Computed values

crystal, space group, system, theory, result
Co2Pd3Ni2, R3m, "Cu substituting for Co (next to 6 Co and 6 Pd), 25% Cu", r2SCAN meta-GGA, density of states within about 0.4 eV of the Fermi energy 0.980 states/eV per atom; spin polarisation near the Fermi level -63.79 %; net spin magnetization integrated over the cell 10.06 Bohr magnetons; maximum site-projected spin moment 2.108 Bohr magnetons
La3Pd2CuAl3, P31m, "Y substituting for La, 1 in 9", DFT (PBEsol), density of states within about 0.4 eV of the Fermi energy 0.548 states/eV per atom
LaYRu2Zn, Imm2, "neutral Ru-on-La antisite, 30-atom cell", HSE06 hybrid DFT, density of states within about 0.4 eV of the Fermi energy 0.514 states/eV per atom
PtNi6Sn, P-6m2, "neutral Ni vacancy (site 2 of 2), 24-atom cell", DFT (PBEsol), density of states within about 0.4 eV of the Fermi energy 1.446 states/eV per atom; spin polarisation near the Fermi level -19.91 %; net spin magnetization integrated over the cell 4.338 Bohr magnetons; maximum site-projected spin moment 0.313 Bohr magnetons
triclinic Mg2HfTiP2N2, P-1, -, r2SCAN meta-GGA, "density of states within about 0.4 eV of the Fermi energy 0.087 states/eV per atom; energy of mixing ΔE_mix (reference states: Mg2HfTiN4 and Mg2HfTiP4, both in space group P-1) 431.5 meV per atom"
monoclinic SrN, C2/m, "P on the N site (6-fold site), on 1 of 16 sublattice sites", DFT (PBEsol), density of states within about 0.4 eV of the Fermi energy 0.491 states/eV per atom
triclinic MgZr5In6, P-1, -, DFT (PBEsol), density of states within about 0.4 eV of the Fermi energy 0.602 states/eV per atom
tetragonal TaVPd6, P4/mmm, "Zr on the Ta site, on 1 of 4 sublattice sites", WC, density of states within about 0.4 eV of the Fermi energy 0.703 states/eV per atom; net spin magnetization integrated over the cell 8.023 Bohr magnetons; maximum site-projected spin moment 1.955 Bohr magnetons